Formula, Symmetry, Method, Formation energy [eV/atom]
Rb2CdSnCl6, R-3, r2SCAN, -1.67